O interstitial in amorphous In₂O₃, at a site where it rests at charge 0 as a peroxide ion, with O bonded to In at 2.17 Å, In at 2.46 Å, In at 2.46 Å, and O bonded to In at 2.12 Å, In at 2.22 Å by HSE (remark: a learned potential made the glass; not checked against measurements, and a related check on crystals missed; the RPA puts such levels lower in energy; one site in one model; may include the glass's own relaxation; includes a lasting rearrangement of the glass) -> transition level below conduction band (0/-2) 0.71 eV
O_i in a-Ga-Zn-O (Ga:Zn = 2:1), at a site where it rests at charge 0 as a peroxide ion, with O bonded to Ga at 1.95 Å, Zn at 2.03 Å, Ga at 2.03 Å, and O bonded to Ga at 1.99 Å, Zn at 2.22 Å by HISS (remark: a learned potential made the glass; not checked against measurements, and a related check on crystals missed; a single hole may be bound too weakly; one site in one model; includes a lasting rearrangement of the glass; a lower form of another sort isn't counted) -> transition level below conduction band (-1/-2) 3.02 eV, transition level above valence band (-1/-2) 1.10 eV